First-principles data

formula  space group  case  theory  result
CdGeO3 (cadmium metagermanate)  R-3c  -  MACE-MPA-0 (machine-learned potential)  bulk modulus 177 GPa
ZrNbN2  P4/mmm  shear strain of +1.12% between the [110] and [001] directions  DFT (PBEsol)  density of states within about 0.2 eV of the Fermi level 0.437 states/eV per atom; mean Fermi velocity 8.500 10⁵ m/s; energy relative to the unstrained cell 0.407 meV/atom; shear stress 1.137 GPa